| formula | space group | system | theory | remark | result | measured |
|---|---|---|---|---|---|---|
| orthorhombic ordered W0.75Mo1.25N | No. 25 | - | r2SCAN-L | - | DOS near EF (about ±0.4 eV) 0.647 states/eV per atom | - |
| cubic CuAuBa2 | No. 225 | (110) face, 5.5 Å thick layer | HSE06 | doubtful: it includes the strain energy of another functional's geometry | surface formation energy 0.35 J/m2 | - |
| monoclinic ordered Mg0.5Hg0.5PbSSe | No. 10 | - | MACE-MPA-0 (machine-learned potential) | - | Debye temperature ΘD from the average sound velocity 190.7 K | - |
| orthorhombic Cd2BeO3 | No. 36 | point defect Hg_Cd, 1-in-16 replacement | r2SCAN | - | energy of substitution 1.92 eV | - |
| rhombohedral RuBiF6 | No. 148 | - | PBEsol | - | DOS near EF (about ±0.4 eV) 0.551 states/eV per atom; spin polarisation of the electronic states near the Fermi level -82.95 %; largest on-site spin moment 0.683 Bohr magnetons | - |
| Y2Pt8P | Cm | neutral N interstitial, 33-atom cell | PBEsol | - | DOS near EF (about ±0.4 eV) 0.441 states/eV per atom | - |
| hexagonal InAuLu | No. 189 | - | r2SCAN | - | lattice parameter along the a axis 7.734 angstrom; lattice constant c 3.772 angstrom; density ρ 12.41 g/cc; average nearest-neighbor distance 2.891 angstrom; minimum atomic pair distance r_min 2.805 angstrom | a = 7.635, c = 3.82 Å (Fe2P type, X-ray powder diffraction) |
| cubic Co3Si | No. 225 | neutral point defect Si_Co (next to 8 Co), Co-rich case, periodic cell with 32 atoms | r2SCAN-L | doubtful: it includes the strain energy of another functional's geometry | formation energy 0.30 eV | - |
| trigonal VMoSe3Te | No. 156 | point defect Fe_V, 1-in-4 replacement | HSE06 | doubtful | cell spin magnetic moment 0.903 Bohr magnetons; largest on-site spin moment 2.828 Bohr magnetons | - |
| Pt8Al | I4/mmm | (100) surface, 16.5 Å film | r2SCAN | - | DOS near EF (about ±0.2 eV) 0.972 states/eV per atom | - |
| hexagonal Bi2TiZr6 | No. 189 | - | LDA | - | ΔHf -0.30 eV/atom | - |
| tetragonal ordered Ba0.5Ca0.5Mg2Au3 | No. 139 | - | HSE06 | - | calculated bandgap energy 0.00 eV | - |
| Nb6Mo5Mn | Immm | - | SevenNet-l3i5 (machine-learned potential) | - | arithmetic mean of the Voigt and Reuss shear moduli 36.15 GPa; VRH Young's modulus 102.4 GPa; νH 0.416; longitudinal sound velocity vl (polycrystalline) 5.279 km/s; vt (polycrystal) 1.998 km/s; Debye temperature ΘD from the average sound velocity 264.1 K | - |
| monoclinic Sc5S6 | No. 12 | (010) face, 10.9 Å thick layer | vdW-DF3-opt2 | - | DOS near EF (about ±0.2 eV) 0.598 states/eV per atom | - |
| full-Heusler AuBa2Sb | - | - | HSE06 | - | calculated bandgap energy 0.98 eV | - |
| monoclinic ordered In0.25Ga0.75Te0.5Se0.5 | No. 8 | isolated sheet, 2-layer stack | GW (G₀W₀@r2SCAN) | - | calculated minimum direct energy gap 1.731 eV | - |
| orthorhombic Ni5Mg | No. 65 | (100) face, 10.7 Å thick layer | HSE06 | doubtful: it includes the strain energy of another functional's geometry | surface formation energy 1.31 J/m2 | - |
| orthorhombic Hf2ScCaN4 | No. 74 | (110) face, 9.1 Å thick layer | r2SCAN | - | calculated bandgap energy 0.00 eV | - |
| orthorhombic BeMg7C16 | No. 71 | intermediate pair | SCAN | - | calculated largest Eg near the Fermi energy 2.923 eV; calculated energy gap between occupied and unoccupied states 2.923 eV | - |
| monoclinic BiSnAg2Te4 | No. 10 | point defect W_Bi, 1-in-4 replacement | MACE-MPA-0 (machine-learned potential) | - | energy of substitution 1.86 eV | - |
| trigonal SnGa2MgO6 | No. 164 | neutral point defect V_Sn, 40-atom simulation cell | HSE06 | doubtful: the moment doesn't fit the electron count, so bands are partly filled on this k-mesh | calculated largest Eg near the Fermi energy 1.579 eV; calculated energy gap between occupied and unoccupied states 0.000 eV; cell spin magnetic moment 3.5 Bohr magnetons; largest on-site spin moment 0.490 Bohr magnetons | - |
| monoclinic Bi5SbSe3Te6 | No. 8 | isolated sheet, layer number N = 1 | HSE12 | - | calculated minimum direct energy gap 1.661 eV | - |
| orthorhombic Al2Fe3 | No. 43 | (100) face, 6.4 Å thick layer | HSE06 | doubtful: it includes the strain energy of another functional's geometry | surface formation energy 1.70 J/m2 | - |
| monoclinic ordered Ge3.5Si3.5C | No. 8 | neutral point defect H_i, 32-atom cell, chemical potentials of the pure elements | optB88-vdW | doubtful: it includes the strain energy of another functional's geometry | formation energy 0.47 eV | - |